First-principles data

formula	system	theory	remark	⁶⁹Ga isotropic hyperfine coupling [MHz]	⁶⁹Ga anisotropic hyperfine parameter b (A∥ = a + 2b) [MHz]
wurtzite GaN	Sc substitutional on Ga neighboring a Zn substitutional on Ga, charge 0, spin 1/2, about Cs symmetry, nucleus: Ga with 4 N at 1.93 to 1.96 Å, 1.95 Å from the atom with the most spin	r2SCAN on HSE06 geometries	the isotropic part lacks core polarization; in a test radical the isotropic part was over 25% off the all-electron value	-73.6	1.46
β-Ga2O3	Fe substitutional on Ga neighboring a Li substitutional on Ga, charge 0, spin 5/2, on the Ga site with 4 O at a mean 1.84 Å and the Ga site with 6 O at a mean 2.00 Å, about C1 symmetry, nucleus: Ga with 6 O at 1.93 to 2.07 Å, 4.68 Å from the atom with the most spin	r2SCAN on HSE06 geometries	the isotropic part lacks core polarization; in a test radical the isotropic part was over 25% off the all-electron value	-13.8	-0.27